First-principles data

formula  symmetry  system  theory  remark  result
GaInZn2Sr  No. 107  -  PBEsol  without LO-TO splitting  top optical phonon 184 cm-1
Al8Ga8ON15  No. 160  -  HSE06  -  theoretical widest gap near the Fermi level 3.175 eV; theoretical gap between filled and empty levels 0.000 eV
MgB4  No. 62  point defect Pd_{Mg}, on 1 of 8 sublattice sites  HSE06  doubtful  substitution energy 2.03 eV
Ga3ZnHf3  No. 12  point defect Ge_{Ga} (next to 1 Ga, 5 Hf and 3 Zn), on 1 of 18 sublattice sites  r²SCAN  -  density of states within about 0.4 eV of the Fermi level 0.444 states/eV per atom
W5Ta3  No. 155  -  r²SCAN  -  density 17.93 g/cm³; mean distance to the nearest neighbour 2.640 Å; lattice constant a 7.259 Å; lattice constant c 8.901 Å; mean distance from W to its 12 nearest neighbours 2.918 Å; mean distance from Ta to its 12 nearest neighbours 2.953 Å
Pd2CaGeSi  No. 107  point defect Sn_{Si}, on 1 of 5 sublattice sites  BLYP  doubtful: it includes the strain energy of another functional's geometry  substitution energy 0.40 eV
FeRbO6I  No. 149  (11-20) facet, 7.5 Å thick layer  r²SCAN  -  net moment 0.37 μB/atom
GaIn2Mg6  No. 189  neutral point defect Va_{Mg} (13-fold site), calculated in a cell of 27 atoms  vdW-DF-cx  -  density of states within about 0.4 eV of the Fermi level 0.332 states/eV per atom